Computed values

a substrate-free ZrO2 film 6 cation layers thick, cut parallel to the (-111) plane of the monoclinic P21/c crystal (bare surfaces, 1 Sn at Zr sites per 44 Å² cell, dopants in the surface cation layer) was studied in r2SCAN+rVV10 (remark: not checked against measurements), where its mean effective coordination number of Sn equals 5.9, its mean bond length of Sn equals 2.101 Å, its mean Bader charge of Sn equals 2.49 e and its mean change in the bond vectors far from the dopants equals 0.00 Å.